Formula  Symmetry  System  Theory  Result
double perovskite WMnCa2O6  -  -  r²SCAN+U  volumetric mass density 5.72 g/cc; energy relative to competing phases -17 meV/atom
FeBeB  Pnma  -  r2SCAN  volumetric mass density 5.16 g/cc; energy relative to competing phases 146 meV/atom; cohesive energy 5.00 eV atom⁻¹; density of states at the Fermi level 0.17 per eV per atom
NaFe6Ge6  P6/mmm  -  r2SCAN  volumetric mass density 7.26 g/cc; energy relative to competing phases 30 meV/atom; cohesive energy 4.08 eV atom⁻¹; density of states at the Fermi level 0.35 per eV per atom
orthorhombic IrBa2O5  Pnma  -  r²SCAN+rVV10  volumetric mass density 7.66 g/cc; energy relative to competing phases -22 meV/atom; cohesive energy 5.42 eV atom⁻¹
tetragonal TaLaSi  P4/nmm  -  r2SCAN  volumetric mass density 8.28 g/cc; energy relative to competing phases 40 meV/atom; cohesive energy 6.09 eV atom⁻¹; density of states at the Fermi level 0.47 per eV per atom
triclinic V8GaMg7O16  P-1  -  r2SCAN  volumetric mass density 4.78 g/cc; energy relative to competing phases 136 meV/atom; cohesive energy 5.50 eV atom⁻¹; density of states at the Fermi level 0.28 per eV per atom
hexagonal Al4Nb16C12O  P63/mmc  spin polarization neglected  r2SCAN  volumetric mass density 6.98 g/cc; cohesive energy 7.15 eV atom⁻¹; density of states at the Fermi level 0.27 per eV per atom
hexagonal ZnNb4C3  P63/mmc  -  r2SCAN  volumetric mass density 7.63 g/cc; cohesive energy 6.83 eV atom⁻¹; density of states at the Fermi level 0.158 per eV per atom
BiSb2Te3  P-3m1  -  r²SCAN+rVV10  volumetric mass density 6.95 g/cc; energy relative to competing phases 7 meV/atom; cohesive energy 2.77 eV atom⁻¹; density of states at the Fermi level 0.01 per eV per atom
triclinic NbCuO3F  P-1  -  r²SCAN+U  volumetric mass density 4.95 g/cc; energy relative to competing phases 13 meV/atom
CsEuAsS3  P21/c  -  r²SCAN+rVV10  volumetric mass density 4.55 g/cc; energy relative to competing phases 20 meV/atom; cohesive energy 3.96 eV atom⁻¹
Ba2Sc2O5  Pbam  -  r2SCAN  volumetric mass density 5.24 g/cc; energy relative to competing phases 18 meV/atom; cohesive energy 6.35 eV atom⁻¹